DFT results

Formula  System  Method  Remark  Result
rupture of the Si–N linkage of Si(NH$_{2}$)(OH)$_{2}$-N(SiH$_{3}$)$_{2}$, a molecular model of silicon nitride, by F⁻ together with NH$_{4}$⁺ in aqueous medium  associative mechanism, 3 additional explicit waters, preformed etchant complex at 1 mol/L  ωB97M-V/SMD//B3LYP-D4  this method missed its lab check; the change with temperature is unreliable; ωB97M-V's Si-N barriers are far below those from measured etch rates  maximum Gibbs energy rise from the reactants or any minimum to a later transition state at 80 °C 60.1 kJ mol⁻¹; log10 of the Eyring rate constant per bond (s⁻¹) at 80 °C and 1 M preassociated etchant 4.0
Si-C bond breaking by acid hydrolysis (H$_{3}$O⁺, aqueous) in the Si(OH)$_{3}$-CH$_{3}$ cluster model of a low-dielectric-constant organosilicate  1 further explicit water, etchant at 1 mol/L, dissociative path  ωB97M-V/SMD//B3LYP-D4  this method missed its lab check; the change with temperature is unreliable; with so few waters the barrier may be far off  maximum Gibbs energy rise from the reactants or any minimum to a later transition state at 80 °C 167.6 kJ mol⁻¹; per-bond log10 TST rate (rate in s⁻¹) for 1 M etchant at T = 80 °C -11.9; maximum Gibbs energy rise from the reactants or any minimum to a later transition state at 160 °C 179.6 kJ mol⁻¹; per-bond log10 TST rate (rate in s⁻¹) for 1 M etchant at T = 160 °C -8.7
aqueous cleavage of the Si-N bond of SiF$_{3}$-N(SiH$_{3}$)$_{2}$ (a cluster model of silicon nitride) by H$_{2}$O$_{2}$ with its O-O bond intact  plus 3 explicit H2O, etchant conc. 1 M, proceeding associatively  ωB97M-V/SMD//B3LYP-D4  this method missed its lab check; the change with temperature is unreliable; ωB97M-V's Si-N barriers are far below those from measured etch rates  maximum Gibbs energy rise from the reactants or any minimum to a later transition state at 80 °C 60.4 kJ mol⁻¹; per-bond log10 TST rate (rate in s⁻¹) for 1 M etchant at T = 80 °C 3.9
aqueous cleavage of the Ga-O bond of Ga(OH)2(H2O)-OSn(OH)3 (a cluster model of an oxide of In, Ga, Zn or Sn, such as IGZO or ITO) by HF with H3O⁺  with 3 extra waters treated explicitly, 1 mol L⁻¹ preassembled etchant, metal first coordinates the incoming group  ωB97M-V/SMD//B3LYP-D4  this method missed its lab check; the change with temperature is unreliable; the metal has fewer neighbors than in many solids, so may react far more easily than its film; the metal may hold too few waters; ωB97M-V's barriers on metals are below measured ones; forms with a further bridge, which can be much lower, were left out  maximum Gibbs energy rise from the reactants or any minimum to a later transition state at 80 °C 55.2 kJ mol⁻¹; log10 of the Eyring rate constant per bond (s⁻¹) at 80 °C and 1 M preassociated etchant 4.7
aqueous cleavage of the Si-O bond of Si(OH)2-O in the ring Si(OH)2O(SiH2O) (a cluster model of strained SiO2) by HO2⁻ (keeping its O-O bond)  plus 3 explicit H2O, etchant conc. 1 M, proceeding associatively  ωB97M-V/SMD//B3LYP-D4  this method missed its lab check; the change with temperature is unreliable; another of the molecules may react from a side branch more easily  maximum Gibbs energy rise from the reactants or any minimum to a later transition state at 80 °C 35.9 kJ mol⁻¹; per-bond log10 TST rate (rate in s⁻¹) for 1 M etchant at T = 80 °C 7.6
the aqueous cleavage of the Si-N bond of SiF3-NHSiH3 (a cluster model of silicon nitride) by acid hydrolysis with H3O⁺  2 further explicit waters, etchant at 1 mol/L, associative path  ωB97M-V/SMD//B3LYP-D4  this method missed its lab check; the change with temperature is unreliable; ωB97M-V's Si-N barriers are far below those from measured etch rates  maximum Gibbs energy rise from the reactants or any minimum to a later transition state at 80 °C 62.2 kJ mol⁻¹; per-bond log10 TST rate (rate in s⁻¹) for 1 M etchant at T = 80 °C 3.7; maximum Gibbs energy rise from the reactants or any minimum to a later transition state at 160 °C 75.2 kJ mol⁻¹; per-bond log10 TST rate (rate in s⁻¹) for 1 M etchant at T = 160 °C 3.9
anionic H$_{2}$PO$_{4}$⁻ cleavage of the Sn-O bond of the Sn(CH$_{3}$)(OH)$_{2}$-OSn(OH)$_{2}$CH$_{3}$ cluster (tin-oxo resist model) in water  extra explicit waters: 3, etchant: 1 M, path: new group binds to the metal first  ωB97M-V/SMD//B3LYP-D4  this method missed its lab check; the change with temperature is unreliable; rough, as its top isn't a saddle; the metal has fewer neighbors than in many solids, so may react far more easily than its film; the metal may hold too few waters; ωB97M-V's barriers on metals are below measured ones; forms with a further bridge, which can be much lower, were left out  maximum Gibbs energy rise from the reactants or any minimum to a later transition state at 80 °C 22.7 kJ mol⁻¹; per-bond log10 TST rate (rate in s⁻¹) for 1 M etchant at T = 80 °C 9.5; maximum Gibbs energy rise from the reactants or any minimum to a later transition state at 160 °C 22.8 kJ mol⁻¹; per-bond log10 TST rate (rate in s⁻¹) for 1 M etchant at T = 160 °C 10.2
HF-induced Ge-Ge bond breaking in Ge(GeH$_{3}$)(OH)$_{2}$-GeH$_{3}$ (a germanium cluster model) in water  2 additional explicit water molecules, 1 M etchant, direct pathway without adduct formation  ωB97M-V/SMD//B3LYP-D4  this method missed its lab check; the change with temperature is unreliable; ωB97M-V's barriers for Ge and SiGe are far above those from measured etch rates  maximum Gibbs energy rise from the reactants or any minimum to a later transition state at 80 °C 147.6 kJ mol⁻¹; per-bond log10 TST rate (rate in s⁻¹) for 1 M etchant at T = 80 °C -9.0
reaction of Hf(OH)$_{3}$-NHHf(OH)$_{3}$ (a model cluster for the oxidized hafnium nitride surface) with H$_{2}$O$_{2}$ in water that breaks the Hf–N bond without O–O cleavage  extra explicit waters: 3, etchant: 1 M, path: new group binds to the metal first  ωB97M-V/SMD//B3LYP-D4  this method missed its lab check; the change with temperature is unreliable; the metal has fewer neighbors than in many solids, so may react far more easily than its film; the metal may hold too few waters; ωB97M-V's barriers on metals are below measured ones; forms with a further bridge, which can be much lower, were left out  maximum Gibbs energy rise from the reactants or any minimum to a later transition state at 80 °C 68.9 kJ mol⁻¹; per-bond log10 TST rate (rate in s⁻¹) for 1 M etchant at T = 80 °C 2.7
the aqueous oxidation of the Ge-H bond of Ge(SiH3)3-H (a cluster model of SiGe) by H2O2 with NH3  3 further explicit waters, etchant at 1 mol/L, its parts already together, one-step oxidation  ωB97M-V/SMD//B3LYP-D4  this method missed its lab check; the change with temperature is unreliable; B3LYP-D4 and ωB97M-V disagree, so the saddle may be misplaced; probably too high, as this functional overestimates saddles with a long O-O bond; ωB97M-V's barriers for Ge and SiGe are far above those from measured etch rates  maximum Gibbs energy rise from the reactants or any minimum to a later transition state at 80 °C 162.0 kJ mol⁻¹; log10 of the Eyring rate constant per bond (s⁻¹) at 80 °C and 1 M preassociated etchant -11.1
the aqueous cleavage of the Ga-P bond of Ga(OH)2(H2O)-PH2 (a cluster model of GaP) by HF  3 further explicit waters, etchant at 1 mol/L, direct path with no adduct  ωB97M-V/SMD//B3LYP-D4  this method missed its lab check; the change with temperature is unreliable; the metal has fewer neighbors than in many solids, so may react far more easily than its film; the metal may hold too few waters; ωB97M-V's barriers on metals are below measured ones  free energy of activation ΔG$_{act}$ (80 °C, max. rise from reactants or any prior minimum, even off-path) 75.3 kJ mol⁻¹; per-bond log10 TST rate (rate in s⁻¹) for 1 M etchant at T = 80 °C 1.7
aqueous-phase reaction Si(CF$_{3}$)(OH)$_{2}$-OSiH$_{3}$ + H$_{3}$PO$_{4}$ breaking the Si-O bond (cluster model of a low-k film or silane monolayer)  plus 3 explicit H2O, etchant conc. 1 M, proceeding associatively  ωB97M-V/SMD//B3LYP-D4  this method missed its lab check; the change with temperature is unreliable  maximum Gibbs energy rise from the reactants or any minimum to a later transition state at 80 °C 60.1 kJ mol⁻¹; per-bond log10 TST rate (rate in s⁻¹) for 1 M etchant at T = 80 °C 4.0; maximum Gibbs energy rise from the reactants or any minimum to a later transition state at 160 °C 78.5 kJ mol⁻¹; per-bond log10 TST rate (rate in s⁻¹) for 1 M etchant at T = 160 °C 3.5
the aqueous cleavage of the Si-O bond of Si(CH2CH2CF3)(CH3)2-OSiH3 (a cluster model of a silylated oxide or low-k film) by HF2⁻  3 further explicit waters, etchant at 1 mol/L, associative path  ωB97M-V/SMD//B3LYP-D4  this method missed its lab check; the change with temperature is unreliable  maximum Gibbs energy rise from the reactants or any minimum to a later transition state at 80 °C 95.3 kJ mol⁻¹; per-bond log10 TST rate (rate in s⁻¹) for 1 M etchant at T = 80 °C -1.2
acid-mediated hydrolysis of the silicon–fluorine bond by aqueous H$_{3}$O⁺ on a halogen-etched silicon surface modeled as a Si(SiH$_{3}$)$_{3}$–F cluster  2 additional explicit water molecules, 1 M etchant, direct pathway without adduct formation  ωB97M-V/SMD//B3LYP-D4  this method missed its lab check; the change with temperature is unreliable; probably too high, as the hydronium must stay beside the bond  maximum Gibbs energy rise from the reactants or any minimum to a later transition state at 80 °C 85.7 kJ mol⁻¹; per-bond log10 TST rate (rate in s⁻¹) for 1 M etchant at T = 80 °C 0.2; maximum Gibbs energy rise from the reactants or any minimum to a later transition state at 160 °C 99.3 kJ mol⁻¹; per-bond log10 TST rate (rate in s⁻¹) for 1 M etchant at T = 160 °C 1.0
F⁻-mediated oxidation of the Si-H linkage of cluster SiH$_{2}$(GeH$_{3}$)-H (SiGe model) by H$_{2}$O$_{2}$ in H2O  3 extra explicit H2O, preassociated etchant at 1 mol/L, multistep oxidation  ωB97M-V/SMD//B3LYP-D4  this method missed its lab check; the change with temperature is unreliable  maximum Gibbs energy rise from the reactants or any minimum to a later transition state at 80 °C 139.3 kJ mol⁻¹; log10 of the Eyring rate constant per bond (s⁻¹) at 80 °C and 1 M preassociated etchant -7.7
reaction in which water breaks the Si-H bond of aqueous SiH$_{2}$(OH)-H  microsolvated by 3 additional waters, in pure water, associative channel  ωB97M-V/SMD//B3LYP-D4  this method missed its lab check; the change with temperature is unreliable  maximum Gibbs energy rise from the reactants or any minimum to a later transition state at 80 °C 117.2 kJ mol⁻¹; common logarithm of the transition-state theory (TST) rate per bond per second in pure water at 80 °C -4.5; maximum Gibbs energy rise from the reactants or any minimum to a later transition state at 160 °C 130.3 kJ mol⁻¹; common logarithm of the transition-state theory (TST) rate per bond per second in pure water at 160 °C -2.8
reaction of the OH⁻ anion with Si(OH)F$_{2}$–OSiH$_{3}$ (model compound for SiO$_{2}$) that cleaves the Si–O linkage in water  plus 6 explicit H2O, etchant conc. 1 M, proceeding associatively  ωB97M-V/SMD//B3LYP-D4  this method missed its lab check; the change with temperature is unreliable  maximum Gibbs energy rise from the reactants or any minimum to a later transition state at 80 °C 66.2 kJ mol⁻¹; per-bond log10 TST rate (rate in s⁻¹) for 1 M etchant at T = 80 °C 3.1
aqueous cleavage of the Si-H bond of Si(CH3)3-H (a cluster model of hydrogen-rich SiC or SiCO) by F⁻  plus 3 explicit H2O, etchant conc. 1 M, proceeding associatively  ωB97M-V/SMD//B3LYP-D4  this method missed its lab check; the change with temperature is unreliable  maximum Gibbs energy rise from the reactants or any minimum to a later transition state at 80 °C 114.7 kJ mol⁻¹; per-bond log10 TST rate (rate in s⁻¹) for 1 M etchant at T = 80 °C -4.1
HF-assisted Si(NH$_{2}$)$_{2}$(OH)-NHSiH$_{3}$ + H2O reaction (aqueous Si–N cleavage, silicon nitride cluster model)  plus 3 explicit H2O, etchant conc. 1 M, proceeding associatively  ωB97M-V/SMD//B3LYP-D4  this method missed its lab check; the change with temperature is unreliable; probably overstates the barrier, as another protonated group would leave first; ωB97M-V's Si-N barriers are far below those from measured etch rates  free energy of activation ΔG$_{act}$ (80 °C, max. rise from reactants or any prior minimum, even off-path) 77.5 kJ mol⁻¹; per-bond log10 TST rate (rate in s⁻¹) for 1 M etchant at T = 80 °C 1.4
the aqueous cleavage of the Y-O bond of Y(OH)2(H2O)-OY(OH)2(H2O) (a cluster model of Y2O3) by F⁻  3 further explicit waters, etchant at 1 mol/L, a path on which the metal first binds the new group  ωB97M-V/SMD//B3LYP-D4  this method missed its lab check; the change with temperature is unreliable; rough, as its top isn't a saddle; the metal has fewer neighbors than in many solids, so may react far more easily than its film; the metal may hold too few waters; ωB97M-V's barriers on metals are below measured ones; forms with a further bridge, which can be much lower, were left out  maximum Gibbs energy rise from the reactants or any minimum to a later transition state at 80 °C 28.0 kJ mol⁻¹; per-bond log10 TST rate (rate in s⁻¹) for 1 M etchant at T = 80 °C 8.7
germanium-silicon bond oxidation by an aqueous etchant of H$_{2}$O$_{2}$ plus HF in the Ge(OH)$_{3}$-SiH$_{3}$ cluster used to model SiGe  3 extra explicit H2O, preassociated etchant at 1 mol/L, multistep oxidation  ωB97M-V/SMD//B3LYP-D4  this method missed its lab check; the change with temperature is unreliable; ωB97M-V's barriers for Ge and SiGe are far above those from measured etch rates  maximum Gibbs energy rise from the reactants or any minimum to a later transition state at 80 °C 83.9 kJ mol⁻¹; log10 of the Eyring rate constant per bond (s⁻¹) at 80 °C and 1 M preassociated etchant 0.5
H$_{3}$O⁺-mediated Sn–O bond hydrolysis in Sn(OH)$_{3}$–OSn(OH)$_{3}$ (SnO$_{2}$ cluster model) in aqueous solution  hydrolysis reaction, 6 additional explicit waters, etchant concentration 1 mol/L  ωB97M-V/SMD//B3LYP-D4  this method missed its lab check; the change with temperature is unreliable; the metal has fewer neighbors than in many solids, so may react far more easily than its film; the metal may hold too few waters; ωB97M-V's barriers on metals are below measured ones; forms with a further bridge, which can be much lower, were left out  maximum Gibbs energy rise from the reactants or any minimum to a later transition state at 80 °C 63.1 kJ mol⁻¹; per-bond log10 TST rate (rate in s⁻¹) for 1 M etchant at T = 80 °C 3.5; maximum Gibbs energy rise from the reactants or any minimum to a later transition state at 160 °C 64.6 kJ mol⁻¹; per-bond log10 TST rate (rate in s⁻¹) for 1 M etchant at T = 160 °C 5.2
Sn–O bond cleavage in Sn(OH)$_{3}$-OSn(OH)$_{3}$ (a cluster model of SnO$_{2}$) by H$_{3}$PO$_{4}$ in aqueous solution  no added explicit waters, c(etchant) = 1 mol dm⁻³, path starting with coordination of the new group to the metal  ωB97M-V/SMD//B3LYP-D4  this method missed its lab check; the change with temperature is unreliable; the metal has fewer neighbors than in many solids, so may react far more easily than its film; the metal may hold too few waters; ωB97M-V's barriers on metals are below measured ones; forms with a further bridge, which can be much lower, were left out  maximum Gibbs energy rise from the reactants or any minimum to a later transition state at 80 °C 45.1 kJ mol⁻¹; per-bond log10 TST rate (rate in s⁻¹) for 1 M etchant at T = 80 °C 6.2; maximum Gibbs energy rise from the reactants or any minimum to a later transition state at 160 °C 46.1 kJ mol⁻¹; per-bond log10 TST rate (rate in s⁻¹) for 1 M etchant at T = 160 °C 7.4
aqueous-phase scission of the Si-O linkage by F⁻ in the Si(CH$_{3}$)(OH)$_{2}$-OSiH$_{3}$ cluster representing a low-κ organosilicate dielectric  plus 2 explicit H2O, etchant conc. 1 M, proceeding associatively  ωB97M-V/SMD//B3LYP-D4  this method missed its lab check; the change with temperature is unreliable  maximum Gibbs energy rise from the reactants or any minimum to a later transition state at 80 °C 57.9 kJ mol⁻¹; per-bond log10 TST rate (rate in s⁻¹) for 1 M etchant at T = 80 °C 4.3